formula & symmetry & case & functional & remark & result \\
\hline
Pb2ZrTiO6 & R3m & Mo on Ti's site, in the growth that favours it most & r2SCAN with HSE06 band edges & - & ΔE_f(q = +2) with the Fermi energy at the VBM -4.05 eV; ΔE_f(q = +1) with the Fermi energy at the VBM -1.69 eV; ΔE_f(q = 0) with the Fermi energy at the VBM 0.94 eV; ΔE_f(q = -1) with the Fermi energy at the VBM 3.75 eV; ΔE_f(q = -4) with the Fermi energy at the VBM 16.39 eV \\
Ag2InBS4 & I-4 & S on In's site, in the growth that favours it most & r2SCAN with HSE06 band edges & further charges may be stable & ΔE_f(q = 0) with the Fermi energy at the VBM 2.15 eV; ΔE_f(q = -1) with the Fermi energy at the VBM 2.88 eV; ΔE_f(q = -2) with the Fermi energy at the VBM 4.60 eV; ΔE_f(q = -3) with the Fermi energy at the VBM 6.19 eV \\
C10H8CdN6S2 & Cmce & S vacancy, in equilibrium with the phases into which the crystal would decompose & r2SCAN+rVV10 with HSE06 band edges & - & ΔE_f(q = 0) with the Fermi energy at the VBM 1.13 eV \\
zinc thiogallate & P-42m, tetragonal & aluminum dopant on a zinc site, optimal growth conditions for forming the defect & r2SCAN with HSE06 band edges & - & ΔE_f(q = +1) with the Fermi energy at the VBM -1.75 eV; ΔE_f(q = 0) with the Fermi energy at the VBM 1.38 eV; ΔE_f(q = -1) with the Fermi energy at the VBM 4.67 eV \\
Pd2BaS4 & P21/m, monoclinic & bromine dopant on a sulfur site, at (0.8, 0.25, 0.51), Wyckoff 2e, for the growth condition that minimizes the defect's E_f & r2SCAN with HSE06 band edges & - & ΔE_f(q = +1) with the Fermi energy at the VBM 0.34 eV; ΔE_f(q = 0) with the Fermi energy at the VBM 1.21 eV; ΔE_f(q = -1) with the Fermi energy at the VBM 2.58 eV \\
AlInCu2Se4 & I-4, tetragonal & nickel dopant on a copper site, Wyckoff 2a (0, 0, 0), at the chemical potential limit that most favors the defect & r2SCAN with HSE06 band edges & - & ΔE_f(q = +1) with the Fermi energy at the VBM -0.27 eV; ΔE_f(q = 0) with the Fermi energy at the VBM 0.52 eV; ΔE_f(q = -1) with the Fermi energy at the VBM 2.29 eV \\
CdZnSe2 & Cm & V on Zn's site, site 2a at 0.49 0 0.48, in the growth that favours it most & r2SCAN+rVV10 with HSE06 band edges & - & ΔE_f(q = +3) with the Fermi energy at the VBM 0.58 eV; ΔE_f(q = +2) with the Fermi energy at the VBM 0.07 eV; ΔE_f(q = +1) with the Fermi energy at the VBM -0.13 eV; ΔE_f(q = 0) with the Fermi energy at the VBM 1.16 eV \\
Ti7LiCs3O16 & P1, triclinic & magnesium dopant on a lithium site, optimal growth conditions for forming the defect & r2SCAN with HSE06 band edges & further charges may be stable & ΔE_f(q = +1) with the Fermi energy at the VBM -4.60 eV \\
BaCaTe4 & P4/nbm & Br on Te's site, in the growth that favours it most & r2SCAN+rVV10 with HSE06 band edges & - & ΔE_f(q = +1) with the Fermi energy at the VBM 1.49 eV; ΔE_f(q = 0) with the Fermi energy at the VBM 1.29 eV; ΔE_f(q = -1) with the Fermi energy at the VBM 1.32 eV \\
Cu2SrBaSe2F2 & P4mm, tetragonal & vanadium dopant on a copper site, optimal growth conditions for forming the defect & r2SCAN with HSE06 band edges & - & ΔE_f(q = -3) with the Fermi energy at the VBM 10.62 eV \\
YIn3S6 & P21/m & In on S's site, site 2e at 0.1 0.25 0.45, in the growth that favours it most & r2SCAN with HSE06 band edges & further charges may be stable; From another starting structure this defect rearranged the whole cell, so a lower form exists, its energies are upper limits, and its levels may be wrong & ΔE_f(q = +3) with the Fermi energy at the VBM -2.59 eV; ΔE_f(q = +2) with the Fermi energy at the VBM -1.13 eV; ΔE_f(q = +1) with the Fermi energy at the VBM 0.33 eV; ΔE_f(q = 0) with the Fermi energy at the VBM 1.94 eV; ΔE_f(q = -1) with the Fermi energy at the VBM 3.66 eV \\
CdSiSb2 & I-42d, tetragonal & oxygen dopant on an antimony site, optimal growth conditions for forming the defect & r2SCAN+rVV10 with HSE06 band edges & - & ΔE_f(q = +1) with the Fermi energy at the VBM 2.42 eV; ΔE_f(q = -1) with the Fermi energy at the VBM 2.99 eV; ΔE_f(q = -2) with the Fermi energy at the VBM 4.03 eV; ΔE_f(q = -3) with the Fermi energy at the VBM 4.67 eV \\